Task: estimate the r2SCAN+SOC result for vacancy-ordered double perovskite Cs2SnBr6 (space group Fm-3m).
Answer: Hill-averaged shear modulus G_H 6.34 GPa, Hill Young's modulus E_H 16.01 GPa, elastic stiffness constant C11 17.16 GPa, elastic stiffness constant C12 8.28 GPa and elastic stiffness constant C44 8.05 GPa

Task: estimate the r2SCAN meta-GGA result for Li3SrGaTe4 (space group P-43m).
Answer: computed direct band gap 1.189 eV

Q: What does PET-OMAD-S (machine-learned potential) give for Ag2Cd (space group No. 139) (+1.5% biaxial strain in the (001) plane)?
A: The min. optical phonon freq. at Γ (imag. as negative) is 123.3 cm⁻¹.

Task: estimate the DFT (PBE) result for MgCdSn2O4 (space group No. 6).
Answer: electron band mass 0.49 m₀